First-principles data

| Crystal | Symmetry | Case | Theory | Remark | Result |
|---|---|---|---|---|---|
| PbGe3 | P-4m2 | - | LAK | - | electronic density of states near the Fermi level (within about 0.4 eV) 0.066 states/eV per atom |
| YIn3Te4 | R-3m | neutral In vacancy (site 1 of 2), 32-site supercell | r2SCAN+SOC | - | electronic density of states near the Fermi level (within about 0.4 eV) 0.302 states/eV per atom |
| Pt4S3Se3Te2 | Cm | freestanding sheet, 1 ML | LDA | doubtful | VBM depth below vacuum 5.51 eV |
| YPd4Al3 | R-3m | neutral Pd vacancy (14-fold site), 32-site supercell | r²SCAN | - | average outward relaxation of the first-neighbor shell around the defect -0.027 Å; maximum displacement of a host atom from its unrelaxed position 0.135 Å |